First-principles data

formula  space group  case  theory  result
1T-TaS2  P-3m1  Y substituting for Ta, 1 in 9  r2SCAN  density of states within about 0.4 eV of the Fermi level 0.435 states/eV per atom
W2S3Te  P2/m  -  r2SCAN+D3(BJ)  bulk modulus 55 GPa